β-Si3N4(0001) with 6.0 NH2 and 6.0 NH per nm², reaction N-H* + SiH3(NEt2) → N-SiH3* + HNEt2 (first ligand exchange), 1.50 nm² cell
functional: r2SCAN+rVV10
d_Si–N (newly formed bond, final state): 1.71 angstrom